First-principles data

Ba2Sn3O8 in R-3m by r2SCAN meta-GGA -> calculated density 5.92 g cm⁻³, energy relative to competing phases 106 meV/atom, E_coh per atom 5.03 eV per atom